At the PBEsol+D3 level, SnSi3S4Se4 in No. 1 (remark: doubtful: it includes the strain energy of another functional's geometry) shows an energy of mixing ΔE_mix (reference states: SiSSe and SnSSe, both in space group P1) of -2.391 meV per atom.